rhombohedral KNbO3 (space group R3m) by GW (G₀W₀@LDA) => calculated bandgap 3.80 eV
BaCaTi2O6 (space group No. 123), +3% biaxial strain parallel to (110) by r2SCAN => atomic volume 12.6 Å^3/atom